Computed values

At the r²SCAN level, a tetragonal HfZrCu(1 0 1) slab [I4mm, tetragonal] shows a surface energy of 2.13 J/m2.

At the r²SCAN level, an orthorhombic divanadium carbide(1 0 1) slab [Pnma, orthorhombic] shows a surface energy of 3.19 J/m2.